Calculated properties

crystal  case  theory  remark  lower bound on the orders of magnitude by which uptake is faster on Mo(110) than on SiO$_2$ at 150 °C  lower bound on the orders of magnitude by which uptake is faster on Mo(110) than on SiO$_2$ at 250 °C  lower bound on the orders of magnitude by which uptake is faster on Mo(110) than on SiO$_2$ at 350 °C  upper limit of log10(R_Mo(110)/R_SiO$_2$) for uptake at 150 °C  upper limit of log10(R_Mo(110)/R_SiO$_2$) for uptake at 250 °C  upper limit of log10(R_Mo(110)/R_SiO$_2$) for uptake at 350 °C
bare Mo(110) versus amorphous SiO2 with 4.1 OH per nm²  initial uptake of (diisopropylamino)silane after the inhibitor aniline (100 Pa; a full layer wherever it stays), precursor at 10 Pa  transition-state theory on rev-vdW-DF2//r2SCAN+rVV10 (no better than guessing on published processes)  this method missed its lab check on sticking probabilities; first steps on ideal surfaces, not a film's selectivity; one patch of a glass that a learned potential made; the limits are for a further step that takes 1 s or no time; the reference surface relaxed to a lower form; the slab has a lower form; this approach missed its lab check on selectivity; uptake on Mo(110) is rough  -21.1  -17.3  -14.3  -16.4  -13.5  -11.1